Simulation summary

[r²SCAN+rVV10] As2O3 [P21, no. 4], at a temperature of 300 K: frequency below which heat is carried in 100 nm grains (50%) = 60 cm-1, frequency below which heat is carried in 100 nm grains (90%) = 639 cm-1
[r2SCAN] La2ThS5 [Pnma, no. 62], at a temperature of 300 K: frequency below which heat is carried in 100 nm grains (50%) = 47 cm-1, frequency below which heat is carried in 100 nm grains (90%) = 125 cm-1